According to r2SCAN+rVV10, In₂BaSb₂ (R3̄m) has a shear modulus of 23 GPa and a Young's modulus E of 58 GPa.
At the DFT-r2SCAN level, FeNb₂B₂ (P4/mbm) shows a shear modulus of 169 GPa and a Young's modulus E of 414 GPa.